Within rev-vdW-DF2, O1-CoO2 in P-3m1, trigonal (remark: has imaginary modes; open d shells are described poorly without a U) is found to have a top of the phonon spectrum, neglecting LO/TO splitting of 577 1/cm, an E_ZPE of 0.073 eV/atom and a S_vib at 298 K per mole of formula units of 47.7 J/(mol K).
OTi in P-62m, hexagonal was studied in rev-vdW-DF2, where its top of the phonon spectrum, neglecting LO/TO splitting equals 600 1/cm, its E_ZPE equals 0.073 eV/atom and its S_vib at 298 K per mole of formula units equals 29.5 J/(mol K).
Within rev-vdW-DF2, NbO in Pm-3m (remark: has imaginary modes) is found to have a top of the phonon spectrum, neglecting LO/TO splitting of 601 1/cm, an E_ZPE of 0.057 eV/atom and a S_vib at 298 K per mole of formula units of 44.9 J/(mol K).
Within rev-vdW-DF2, CrB-type BV is found to have a top of the phonon spectrum, neglecting LO/TO splitting of 806 1/cm, an E_ZPE of 0.087 eV/atom and a S_vib at 298 K per mole of formula units of 23.7 J/(mol K).
Within rev-vdW-DF2, ZrBr2 in R-3 (remark: has imaginary modes; open d shells are described poorly without a U) is found to have a top of the phonon spectrum, neglecting LO/TO splitting of 237 1/cm, an E_ZPE of 0.023 eV/atom and a S_vib at 298 K per mole of formula units of 124.7 J/(mol K).
AlB2 in P6/mmm was studied in rev-vdW-DF2, where its top of the phonon spectrum, neglecting LO/TO splitting equals 985 1/cm, its E_ZPE equals 0.091 eV/atom and its S_vib at 298 K per mole of formula units equals 38.2 J/(mol K).
D022 Al3Ta was studied in rev-vdW-DF2, where its top of the phonon spectrum, neglecting LO/TO splitting equals 390 1/cm, its E_ZPE equals 0.045 eV/atom and its S_vib at 298 K per mole of formula units equals 98.7 J/(mol K).
Within rev-vdW-DF2, Cu is found to have a top of the phonon spectrum, neglecting LO/TO splitting of 246 1/cm, an E_ZPE of 0.031 eV/atom and a S_vib at 298 K per mole of formula units of 32.6 J/(mol K).
β-Cl3Ti was studied in rev-vdW-DF2 (remark: has imaginary modes; open d shells are described poorly without a U), where its top of the phonon spectrum, neglecting LO/TO splitting equals 380 1/cm, its E_ZPE equals 0.034 eV/atom and its S_vib at 298 K per mole of formula units equals 134.5 J/(mol K).
Br4Hf in C2/c, monoclinic was studied in rev-vdW-DF2 (remark: has imaginary modes), where its top of the phonon spectrum, neglecting LO/TO splitting equals 250 1/cm, its E_ZPE equals 0.021 eV/atom and its S_vib at 298 K per mole of formula units equals 229.8 J/(mol K).
Within rev-vdW-DF2, Hf3P in P4_2/n, tetragonal is found to have a top of the phonon spectrum, neglecting LO/TO splitting of 332 1/cm, an E_ZPE of 0.030 eV/atom and a S_vib at 298 K per mole of formula units of 141.4 J/(mol K).
Within rev-vdW-DF2, gamma-ZrH in P42/mmc is found to have a top of the phonon spectrum, neglecting LO/TO splitting of 1330 1/cm, an E_ZPE of 0.128 eV/atom and a S_vib at 298 K per mole of formula units of 37.2 J/(mol K).
AlB2-type B2Ti was studied in rev-vdW-DF2, where its top of the phonon spectrum, neglecting LO/TO splitting equals 896 1/cm, its E_ZPE equals 0.102 eV/atom and its S_vib at 298 K per mole of formula units equals 28.1 J/(mol K).
ScZn2 in P6_3/mmc, hexagonal was studied in rev-vdW-DF2, where its top of the phonon spectrum, neglecting LO/TO splitting equals 252 1/cm, its E_ZPE equals 0.026 eV/atom and its S_vib at 298 K per mole of formula units equals 109.0 J/(mol K).
rhombohedral F3Sc in R-3c, rhombohedral was studied in rev-vdW-DF2 (remark: has imaginary modes), where its top of the phonon spectrum, neglecting LO/TO splitting equals 646 1/cm, its E_ZPE equals 0.050 eV/atom and its S_vib at 298 K per mole of formula units equals 102.0 J/(mol K).
P4V in C2/c, monoclinic was studied in rev-vdW-DF2, where its top of the phonon spectrum, neglecting LO/TO splitting equals 482 1/cm, its E_ZPE equals 0.057 eV/atom and its S_vib at 298 K per mole of formula units equals 97.6 J/(mol K).
α-I4Pt was studied in rev-vdW-DF2, where its top of the phonon spectrum, neglecting LO/TO splitting equals 177 1/cm, its E_ZPE equals 0.017 eV/atom and its S_vib at 298 K per mole of formula units equals 244.6 J/(mol K).
F3V in R-3c, rhombohedral was studied in rev-vdW-DF2 (remark: open d shells are described poorly without a U), where its top of the phonon spectrum, neglecting LO/TO splitting equals 501 1/cm, its E_ZPE equals 0.055 eV/atom and its S_vib at 298 K per mole of formula units equals 86.5 J/(mol K).
ζ-Nb2O5 was studied in rev-vdW-DF2 (remark: has imaginary modes), where its top of the phonon spectrum, neglecting LO/TO splitting equals 950 1/cm, its E_ZPE equals 0.069 eV/atom and its S_vib at 298 K per mole of formula units equals 130.4 J/(mol K).
CsCl-type AlSc was studied in rev-vdW-DF2, where its top of the phonon spectrum, neglecting LO/TO splitting equals 340 1/cm, its E_ZPE equals 0.040 eV/atom and its S_vib at 298 K per mole of formula units equals 55.0 J/(mol K).
Ti3O in P-31c was studied in rev-vdW-DF2, where its top of the phonon spectrum, neglecting LO/TO splitting equals 487 1/cm, its E_ZPE equals 0.054 eV/atom and its S_vib at 298 K per mole of formula units equals 84.1 J/(mol K).
B2 RhAl in Pm-3m was studied in rev-vdW-DF2, where its top of the phonon spectrum, neglecting LO/TO splitting equals 394 1/cm, its E_ZPE equals 0.042 eV/atom and its S_vib at 298 K per mole of formula units equals 51.7 J/(mol K).
Within rev-vdW-DF2, NiAs-type PV is found to have a top of the phonon spectrum, neglecting LO/TO splitting of 426 1/cm, an E_ZPE of 0.054 eV/atom and a S_vib at 298 K per mole of formula units of 39.5 J/(mol K).
Al3Hf2 in Fdd2, orthorhombic was studied in rev-vdW-DF2, where its top of the phonon spectrum, neglecting LO/TO splitting equals 385 1/cm, its E_ZPE equals 0.039 eV/atom and its S_vib at 298 K per mole of formula units equals 148.6 J/(mol K).